{"formula": "Au3In3Sn(11-20) surface", "sg": "R-3", "case": "slab thickness = 8.2 Å", "xc": "PET-OMat-S (machine-learned potential)", "E_surf [J m⁻²]": 0.44}
{"formula": "NiS4Zr2(010) surface", "sg": "Cm", "case": "slab thickness = 5.5 Å", "xc": "DFT-PBEsol", "E_surf [J m⁻²]": 1.12}